Simulation summary

compound  system  method  remark  log10(rate/s⁻¹) per free site from the gas at 1 Torr, 300 °C  log10(rate/s⁻¹) per free site from the gas at 1 Torr, 400 °C  log10(rate/s⁻¹) per free site from the gas at 1 Torr, 500 °C  log10 of the surface reaction rate constant in s⁻¹, starting from the adsorbed state, at 300 °C  log10 of the surface reaction rate constant in s⁻¹, starting from the adsorbed state, at 400 °C  log10 of the surface reaction rate constant in s⁻¹, starting from the adsorbed state, at 500 °C
Cl-terminated Ge(111)  reaction GeCl2(g) + Cl* → GeCl3* (insertion in a surface bond) at a surface Ge atom, 1.25 nm² simulation cell  transition-state theory on HSE06-D3(BJ)//r2SCAN+rVV10 with a CCSD(T) cluster correction  not checked against measurements  -7.3  -6.1  -5.2  0.8  2.4  3.5